DFT results

Cs3IrH6 (Fm-3m), (110) facet, 9.5 Å thick film by PBEsol => IP 3.36 eV
La2NiTiO6 (R-3), (11-20) facet, 8.3 Å thick film by r2SCAN (remark: not the ground state) => IP 5.22 eV